First-principles data

CCrHfN [P21/c] was studied in HSE (remark: doubtful: it includes the strain energy of another functional's geometry), where its ΔE relative to the I-4m2 configuration equals -0.577 meV/atom.

Hg2MgTe5Zn2 [C2] was studied in GGA-PBEsol (remark: doubtful: it relaxed to a cell whose proportions differ from the given one's by over 8%), where its ΔE relative to the I-4m2 configuration equals 0.647 meV/atom.

Within GGA-PBEsol, MgCd2Hg2Se5 [C2221] (remark: doubtful: it relaxed to a cell whose proportions differ from the given one's by over 8%) is found to have a ΔE relative to the I-4m2 configuration of 2.309 meV/atom.

Within SevenNet-0+D3(BJ) (machine-learned potential), MgS3Zn2 [C222] is found to have a ΔE relative to the I-4m2 configuration of 1.776 meV/atom.